Simulation summary

crystal & symmetry & system & method & electronic density of states near the Fermi level (within about 0.2 eV) [states/eV per atom] & ⟨v$_{F}$⟩ [10⁵ m/s] \\
\hline
TaRhCo$_{2}$ & P4/mmm, No. 123 & +1.5% (100) biaxial strain, out-of-plane dimension fixed & r²SCAN+rVV10 & 0.683 & 3.357 \\